First-principles data

Formula & Symmetry & Method & Result \\
\hline
orthorhombic Ga2ZnY & Cmcm, No. 63 & r2SCAN meta-GGA & λ_dip (reflectance) 700 nm; reflectance at the dip 56 % \\
monoclinic TaLa5N6 & C2/m, No. 12 & r2SCAN meta-GGA & mean atoms-in-molecules (AIM) basin volume for La 19.9 Å3; mean atoms-in-molecules (AIM) basin volume for Ta 11.1 Å3; mean atoms-in-molecules (AIM) basin volume for N 14.6 Å3 \\
orthorhombic SnAgLaTe3 & Cmcm, No. 63 & r²SCAN+rVV10 & average net Bader charge per Ag atom -0.05 e; average net Bader charge per La atom 1.69 e; average net Bader charge per Sn atom 0.82 e; average net Bader charge per Te atom -0.82 e \\
orthorhombic Pd2Mg5Y & Immm, No. 71 & r2SCAN meta-GGA & unscreened plasma frequency 5.30 eV; RMS Fermi velocity 6.92 ×10⁵ m/s; figure of merit ρ0λ 12.8 ×10⁻¹⁶ Ω m²; lowest free-carrier plasma energy 4.98 eV; max. plasma freq. 5.58 eV; product of bulk resistivity and mean free path (ρ0λ) along the optimal axis 11.1 ×10⁻¹⁶ Ω m² \\
rhombohedral Zn2Pd4ScY & R-3m, No. 166 & r2SCAN meta-GGA & width of the hyperbolic region 0.00 eV; average interband dielectric loss factor ε″ over the 800–2500 nm band 19 \\
monoclinic PtRh2Ge4 & C2/m, No. 12 & r2SCAN meta-GGA & electronic DOS at the Fermi energy 0.33 per eV per atom \\
tetragonal RuK4O4 & I4/m, No. 87 & r2SCAN meta-GGA & Vzz at the K nucleus 2.64 ×10²¹ V/m²; η of the EFG at K 0.18; abs(CQ) for K 3.84 MHz; highest ν_NQR(K) 1.93 MHz; Vzz at the Ru nucleus 0.72 ×10²¹ V/m²; η of the EFG at Ru 0.00 \\
tetragonal InScAg2Se4 & I-4, No. 82 & r²SCAN+rVV10 & Se 4p orbital occupancy per atom 4.8; occupied Se 4p band center relative to the valence band maximum -2.28 eV \\
Rb3K3PbBr8 & R-3m & r²SCAN+rVV10 & conduction-band effective mass 0.93 m0 \\
orthorhombic ScNiCsF6 & Imma, No. 74 & r²SCAN+U & me* along b 15 m0; me*[001] 26 m0 \\
tetragonal SnSrTe2 & P4/mmm, No. 123 & r²SCAN+rVV10 & DOS effective mass md* of the conduction band 0.37 m0; effective conduction band density of states (300 K) 5.7e+18 cm^-3; energy separation to the next conduction band 0.00 eV; effective mass of holes 0.087 m0; valence-band density-of-states effective mass 0.13 m0; 300 K effective density of valence-band states NV 1.2e+18 cm^-3 \\
orthorhombic AlLa3S6 & Cmc2_1, No. 36 & HSE06 hybrid DFT & theoretical lowest direct bandgap 3.06 eV; theoretical Eg (with SOC) 3.05 eV \\